- PtCa2Ge2 (C2/m): r2SCAN mean Bader atomic volume of calcium 14.0 Å^3, mean Bader atomic volume of platinum 27.7 Å^3, mean Bader atomic volume of germanium 26.3 Å^3
- Rh2CrSc (P4/mmm): r2SCAN mean Bader atomic volume of scandium 9.5 Å^3, mean Bader atomic volume of chromium 11.5 Å^3, mean Bader atomic volume of rhodium 19.9 Å^3
- Mn4Ti5 (P-3m1): r2SCAN mean Bader atomic volume of titanium 11.9 Å^3, mean Bader atomic volume of manganese 18.4 Å^3
- PdAgCl6 (C2/c): r²SCAN+rVV10 mean Bader atomic volume of silver 16.6 Å^3, mean Bader atomic volume of palladium 12.6 Å^3, mean Bader atomic volume of chlorine 26.8 Å^3
- Sc3YCa3Te8 (R-3m): r²SCAN+rVV10 mean Bader atomic volume of calcium 14.4 Å^3, mean Bader atomic volume of yttrium 16.3 Å^3, mean Bader atomic volume of scandium 12.4 Å^3, mean Bader atomic volume of tellurium 43.8 Å^3
- Fr2Cr3Se6 (C2/m): r²SCAN+rVV10 mean Bader atomic volume of francium 38.9 Å^3, mean Bader atomic volume of chromium 10.8 Å^3, mean Bader atomic volume of selenium 30.7 Å^3
- C10H13NO2S (P-1): r²SCAN+rVV10 mean Bader atomic volume of carbon 11.0 Å^3, mean Bader atomic volume of hydrogen 6.4 Å^3, mean Bader atomic volume of oxygen 18.3 Å^3, mean Bader atomic volume of nitrogen 13.5 Å^3, mean Bader atomic volume of sulfur 5.6 Å^3
- Ni2Mg3Y4 (P2/m): r2SCAN mean Bader atomic volume of yttrium 20.4 Å^3, mean Bader atomic volume of magnesium 25.6 Å^3, mean Bader atomic volume of nickel 29.0 Å^3
- C14H9LaN2O10 (P-1): r²SCAN+rVV10 mean Bader atomic volume of nitrogen 13.2 Å^3, mean Bader atomic volume of hydrogen 3.3 Å^3, mean Bader atomic volume of lanthanum 18.0 Å^3, mean Bader atomic volume of carbon 7.8 Å^3, mean Bader atomic volume of oxygen 16.3 Å^3
- Ba3Ga2Sn4 (C2/m): r2SCAN mean Bader atomic volume of barium 30.0 Å^3, mean Bader atomic volume of gallium 23.8 Å^3, mean Bader atomic volume of tin 38.4 Å^3
- mooihoekite Fe9Cu9S16: r2SCAN mean Bader atomic volume of copper 13.3 Å^3, mean Bader atomic volume of iron 11.8 Å^3, mean Bader atomic volume of sulfur 23.0 Å^3
- PdTlSe (C2/m): r²SCAN+rVV10 mean Bader atomic volume of thallium 27.4 Å^3, mean Bader atomic volume of palladium 18.1 Å^3, mean Bader atomic volume of selenium 26.5 Å^3
- Pt2NiCa (R-3m): r2SCAN mean Bader atomic volume of calcium 12.7 Å^3, mean Bader atomic volume of nickel 12.8 Å^3, mean Bader atomic volume of platinum 21.3 Å^3
- SnPd4Mg5 (P4/mmm): r2SCAN mean Bader atomic volume of magnesium 5.9 Å^3, mean Bader atomic volume of palladium 27.1 Å^3, mean Bader atomic volume of tin 34.4 Å^3
- Ti2Sc2SbAs (I4mm): r2SCAN mean Bader atomic volume of scandium 12.4 Å^3, mean Bader atomic volume of titanium 14.6 Å^3, mean Bader atomic volume of antimony 33.9 Å^3, mean Bader atomic volume of arsenic 28.9 Å^3
- SnZn2Rh4Hf (P4/mmm): r2SCAN mean Bader atomic volume of hafnium 12.1 Å^3, mean Bader atomic volume of rhodium 17.5 Å^3, mean Bader atomic volume of zinc 11.4 Å^3, mean Bader atomic volume of tin 14.9 Å^3